Calculated properties

With ωB97M-V//r²SCAN+rVV10, we obtain for SiH3(NMe2) adsorbed on bare monoclinic HfO2(001) (coverage 0.95 per nm², reacted: split into SiC2H8N (on Hf and O) and H (on Hf), 1 Si-H bond opened) (remark: not checked against measurements; the surface is metastable, as it has a lower form; other products may be lower) an energy of reactive adsorption from the gas phase, negative for exothermic adsorption of -3.11 eV.
With HSE06-D3//r²SCAN+rVV10, we obtain for SiH2(NEt2)2 adsorbed on hydroxylated rutile SnO2(110), with 4.7 terminal OH and 4.7 bridging OH per nm² (coverage 0.58 per nm², reacted: SiC8H23N2 (with H from the surface, on O)) (remark: not checked against measurements; depends on the slab's thickness; other products may be lower) an energy of reactive adsorption from the gas phase, negative for exothermic adsorption of -1.27 eV.
With RPBE, we obtain for atomic F adsorbed on θ-TaN(0001), with a full layer of NH in the places of the next N (coverage 1.12 per nm², reacted: HF (with H from the surface, unbound)) (remark: not checked against measurements; an idealized termination; other products may be lower) an energy of reactive adsorption from the gas phase, negative for exothermic adsorption of -3.37 eV.
Calculations on InCl3 adsorbate on the clean (0001) surface of ruthenium (coverage 0.99 per nm², reacted: split into InCl (on Ru) and 2 × Cl (on Ru), 2 In-Cl bonds opened) with r²SCAN+rVV10 (remark: this method missed its lab check; counts from the monomer, though the vapour can be largely dimers) yield an energy of reactive adsorption from the gas phase, negative for exothermic adsorption of -4.82 eV.
With HSE06-D3//r²SCAN+rVV10, we obtain for Hf(NEt2)4 adsorbed on α-cristobalite SiO2(101) with 4.9 single silanols per nm² (coverage 0.61 per nm², reacted: HfC16H41N4 (with H from the surface, on O)) (remark: the same calculation in r2SCAN+rVV10 missed its lab check; other products may be lower) an energy of reactive adsorption from the gas phase, negative for exothermic adsorption of -1.96 eV.
Calculations on HCOOH adsorbed on bare monoclinic ZrO2(-111) (coverage 0.75 per nm², reacted: split into CHO2 (on Zr) and H (on O), 1 O-H bond opened) with r²SCAN+rVV10 (remark: other products may be lower) yield an energy of reactive adsorption from the gas phase, negative for exothermic adsorption of -2.74 eV.
Calculations on SiMe3F adsorbed on bare α-Al2O3(0001) (coverage 0.73 per nm², reacted: split into SiC2H6F (on Al and O) and CH3 (on Al), 1 Si-C bond opened) with RPBE-D3//r²SCAN+rVV10 (remark: not checked against measurements; other products may be lower) yield an energy of reactive adsorption from the gas phase, negative for exothermic adsorption of -1.43 eV.
With rev-vdW-DF2//r²SCAN+rVV10, we obtain for CF3COOH/Si(100)-p(2×2), clean surface with buckled dimers (coverage 0.85 per nm², reacted: split into C2O2F3 (on Si) and H (on Si), 1 O-H bond opened) (remark: the same calculation in r2SCAN+rVV10 missed its lab check; other products may be lower) an energy of reactive adsorption from the gas phase, negative for exothermic adsorption of -2.62 eV.